zinc metagermanate ilmenite | r²SCAN+rVV10, without spin-orbit coupling, over all directions | mean electron mass: 0.26 m_e
quartz (silicon(IV) oxide) (P3121, trigonal) | r²SCAN, without spin-orbit coupling, over all directions | mean electron mass: 0.50 m_e; vs measured: SiO2 (amorphous): electron mass = 0.5 m_e (film, tunnelling effective mass, thermally grown thin oxide, Fowler-Nordheim tunnelling)
BeZnMg2Te4 (Pc, monoclinic) | r²SCAN+rVV10, without spin-orbit coupling, over all directions | mean electron mass: 0.57 m_e
InAsO4 (indium orthoarsenate) (P21/c, monoclinic) | r²SCAN+rVV10 | mean electron mass: 0.30 m_e
MnFeSnSb2(PO4)6 (R3), carriers: electrons | HSE06 with spin-orbit coupling where it matters, over all directions (remark: without spin-orbit coupling) | mean electron mass: 0.63 m_e
BeSi4O9 (P-1, triclinic), carriers: electrons | HSE06 with spin-orbit coupling where it matters, over all directions | mean electron mass: 0.54 m_e
Na7LiPt8As8S16 (P1) | r²SCAN, over all directions | mean electron mass: 0.62 m_e
AlGa3N4 (Cmc21, orthorhombic) | r²SCAN, without spin-orbit coupling, over all directions | mean electron mass: 0.24 m_e
Sr4GeSi3O16H8 (P1, triclinic) | HSE06 with spin-orbit coupling where it matters, over all directions | mean electron mass: 0.48 m_e
Cd(OH)F (P212121) | r²SCAN+rVV10, without spin-orbit coupling, over all directions | mean electron mass: 0.39 m_e
GaO2H2F (P-1, triclinic) | r²SCAN | mean electron mass: 0.42 m_e
Bi4Ti3O12 (BIT) (Cc, monoclinic) | HSE06 with spin-orbit coupling where it matters, over all directions | mean electron mass: 1.14 m_e
Si9O17 (P31, trigonal) | r²SCAN, without spin-orbit coupling, over all directions | mean electron mass: 2.81 m_e
SiC (carborundum) (P63, hexagonal) | r²SCAN | mean electron mass: 0.38 m_e; vs measured: SiC (α, P63mc): electron mass = 0.6 m_e (averaged effective mass)
MgSrC4 (P42/nnm, tetragonal) | HSE06 with spin-orbit coupling where it matters, over all directions | mean electron mass: 1.01 m_e
Al2Ge3O9 (P-1), carriers: electrons | HSE06 with spin-orbit coupling where it matters, over all directions | mean electron mass: 0.35 m_e
InPO4 (indium orthophosphate) (Pnma, orthorhombic), carriers: electrons | HSE06 with spin-orbit coupling where it matters, over all directions | mean electron mass: 0.42 m_e
2H-copper scandium oxide (P63/mmc, hexagonal) | r²SCAN, without spin-orbit coupling, over all directions | mean electron mass: 1.16 m_e
Al2BeSiN4 (Pmn21, orthorhombic) | r²SCAN, without spin-orbit coupling, over all directions | mean electron mass: 0.55 m_e
Mg10ZnO11HF (R3m, rhombohedral) | r²SCAN+rVV10, without spin-orbit coupling, over all directions | mean electron mass: 0.52 m_e
ZnCN2 (zinc carbodiimide) (I-4m2, tetragonal) | r²SCAN | mean electron mass: 0.67 m_e
GeSbO7As (P21, monoclinic) | r²SCAN+rVV10 | mean electron mass: 0.43 m_e
Tb6IrI10 (P-1) | r²SCAN+rVV10 | mean electron mass: 3.30 m_e
MgPrCsTe3 (Cmcm, orthorhombic) | r²SCAN+rVV10 | mean electron mass: 0.56 m_e
BaSnF6 (R-3) | r²SCAN+rVV10, without spin-orbit coupling, over all directions | mean electron mass: 0.66 m_e
AlNdCaO4 (P4/nmm, tetragonal) | HSE06 with spin-orbit coupling where it matters, over all directions (remark: without spin-orbit coupling) | mean electron mass: 0.73 m_e
Ag2MgGeS4 (I-4) | r²SCAN, without spin-orbit coupling, over all directions | mean electron mass: 0.24 m_e
BeLi2SiSe4 (I-4, tetragonal) | r²SCAN, without spin-orbit coupling, over all directions | mean electron mass: 0.43 m_e
MoPbBa2O6 (P21/c, monoclinic) | r²SCAN+rVV10 | mean electron mass: 0.83 m_e
CaLiTeI (P-3m1, trigonal) | r²SCAN+rVV10 | mean electron mass: 0.69 m_e
Ga2S3 (digallium trisulfide) (P63cm, hexagonal) | r²SCAN+rVV10, without spin-orbit coupling, over all directions | mean electron mass: 0.42 m_e
Al5Cu2Li3S10 (Pna21, orthorhombic) | r²SCAN, without spin-orbit coupling, over all directions | mean electron mass: 0.46 m_e